DFT results

When tetragonal Ti2Nb3 (space group I4/mmm, No. 139) is calculated with PBE, the atomic volume is 17.6 Å3/atom.

We ran PBE on Mn2Ni4InSn (space group R-3m) and found that its atomic volume is 13.9 Å3/atom.